Simulation summary

Calculations on a Co3FeGe(110) slab (Cmcm) (7.6 Å slab) with HSE06 yield a theoretical band-gap energy of 0.0 eV.